DFT results

[PET-MAD-S 1.6 (machine-learned potential)] A15 V3Si, +0.5% isotropic strain within the (111) plane (remark: without LO-TO splitting): highest-frequency Γ mode without LO–TO splitting = 360 cm-1
[PET-OMat-S (machine-learned potential)] rhombohedral La2MnCoO6: elastic tensor component C44 = 59.41 GPa